When the gas-phase DI process e⁻ + Ni(CO)3(NH3) → 2e⁻ + Ni(CO)3⁺ + NH3 is calculated with B2GP-PLYP-D3(BJ)//ωB97X-D3(BJ) (remark: not checked against measurements; the double hybrid and the other functionals disagree), the thermochemical threshold E_th(0 K) is 10.60 eV.
We ran r²SCAN+rVV10 on a short-circuited Mo(110)/Hf0.5Zr0.5O2(001)/Mo(110) capacitor with a polar Pca2_1 film (8 cation planes thick, ordered alloy, bcc Mo strained to fit the film, abrupt single-domain model, polarization counted from cubic fluorite, polarized from bottom to top, with one O vacancy between cation planes 1 and 2 from the bottom, on a site that is threefold in the bulk, one per 79 Å², neutral cell) (remark: not checked against measurements) and found that its relaxed vacancy–Zr nearest-neighbor distance is 2.38 angstrom, its relaxed vacancy–O nearest-neighbor distance is 2.24 angstrom and its relaxed vacancy–Hf nearest-neighbor distance is 2.28 angstrom.
When the reaction Mo(NtBu)2(NMe2)2 → Mo(NtBu)2(NMe2)* + NMe2* (Mo(NtBu)2(NMe2)2 = bis(tert-butylimido)bis(dimethylamido)molybdenum) at a full inhibitor layer of (dimethylamino)trimethylsilane (bound by SiMe3(NMe2) → SiC5H14N* + ½ H2; 2.0 per nm²) on bare W(110) slab (in-plane cell area 1.48 nm²) is calculated with r²SCAN+rVV10 (remark: an unconfirmed saddle; the inhibitors move aside, over an unknown barrier), the d(Mo–N) of the reacting pair at the TS is 2.67 angstrom and the d(N–W) of the reacting pair at the TS is 2.47 angstrom.
When the elementary step Ti(CH3)2(ad) → Ti(CH3)(ad) + CH3(ad) on TiSi(210) terminated by Si atoms (axis order b < c < a) is calculated with r²SCAN+rVV10//rev-vdW-DF2 (remark: the same calculation in rev-vdW-DF2 missed its lab check), the intrinsic activation energy of the surface step, from the adsorbed reactant is 1.18 eV.
When the reaction Si-CH3 + HCl → Si-Cl + CH4 of one molecule with one Si-CH3 bond in Si30C10O55H30 model of organosilicate glass (SiCOH) with a methyl-to-silicon ratio of 1:3 (one bond chosen as representative, 1.83 Å long, coordination 3 O + 1 C at the attacked Si and 3 H + 1 Si at the leaving C, angles to the bond at that C 109°, 111°, 112°) is calculated with rev-vdW-DF2 on r²SCAN+rVV10 geometries (remark: not checked against measurements; the glass is a bond-switching model), the insertion energy of the intact molecule from the gas phase to a site beside the bond in the empty glass is -0.18 eV.
When a single F adatom per surface supercell on the Al-terminated (100) face of CsCl-structured NiAl (131 Å² surface supercell) is calculated with r²SCAN, the avg. Al-F bond length, deposit–substrate is 1.68 angstrom.
When wurtzite AlN with Be on 6.25% of the cation sites and compensating vacancies on 2.08% of the N sites (no applied stress, one SQS realization with cell contents Al45Be3N47) is calculated with r²SCAN (remark: the same calculation in HSE06 missed its lab check), the theoretical band gap E_g (counting any defect levels) is 2.33 eV.
We ran transition-state theory on r²SCAN+rVV10 on a Cu adatom on O-covered Cu(111) (θ = 0.25 ML) (remark: not checked against measurements; the added element's arrangement is assumed) and found that its hopping rate per path in the easiest direction at 25 °C is 0.00014 s⁻¹, its hopping rate per path in the easiest direction at 100 °C is 0.33 s⁻¹, its hopping rate per path in the easiest direction at 250 °C is 2300 s⁻¹ and its hopping rate per path in the easiest direction at 400 °C is 310000 s⁻¹.
When the aqueous cleavage of the Hf-O bond of Hf(OH)3-OHf(OH)3 (a cluster model of HfO2) by NH2OH (by its O) (3 further explicit waters, etchant at 1 mol/L, a path on which the metal first binds the new group) is calculated with PBE0-D3(BJ)/SMD//B3LYP-D4 (remark: this method missed its lab check; the metal has fewer neighbors than in many solids, so may react far more easily than its film; the metal may hold too few waters; ωB97M-V's barriers on metals are below measured ones; forms with a further bridge, which can be much lower, were left out), the overall free-energy barrier ΔG‡ (25 °C, largest climb from the reactants or any earlier minimum, even an off-pathway one) is 59.9 kJ/mol and the log10 of the reaction rate per bond in 1/s from the Eyring equation at 25 °C with 1 M etchant is 2.3.
We ran r²SCAN on an O atom (bonded to 1 In, 2 Ga and 1 Zn; 3.08 Å from the defect) at an O vacancy holding one H (charge +1; as H on metal; the missing O was bonded to 2 Ga and 1 Zn; nearest metals Ga at 1.8 Å, Zn at 1.8 Å, Ga at 2.9 Å, Zn at 3.8 Å and Ga at 3.9 Å) in InGaZnO4 in the amorphous phase (remark: such values missed their lab check; a learned potential made the glass) and found that its NQCC C_Q for ¹⁷O is 3.49 MHz and its quadrupole asymmetry parameter η is 0.51.
We ran r²SCAN+rVV10 on an anatase TiO2 supercell of 16 formula units containing 2 N substituted for O and 1 O vacancy (zero-stress geometry in Pm, lowest-energy atomic arrangement found, directions of the perfect anatase cell, taking a ≤ b) (remark: this method missed its lab check) and found that its a-axis soft-mode frequency is 258 cm⁻¹, its soft TO mode frequency for E ∥ b is 251 cm⁻¹, its c-axis soft-mode frequency is 330 cm⁻¹, its relative weight of the soft mode in the phonon part of the permittivity (E ∥ a) is 0.17, its relative contribution of the soft mode to the lattice dielectric constant along b is 0.50 and its fractional soft-mode contribution to ε_ion along c is 0.43.
We ran r²SCAN-D4/SMD//B3LYP-D4 with 12 explicit outer waters on the aqueous complexation of [Hf(OH)2(H2O)6]²⁺ by H3PO4 yielding [Hf(HPO4)(H2O)6]²⁺ + 2 H2O (ligand, in any protonation state: phosphate) (remark: not checked against measurements, and ωB97M-V/SMD's mean absolute error on binding constants is 1.8 log units) and found that its base-10 logarithm of the equilibrium constant at 25 °C is 4.8.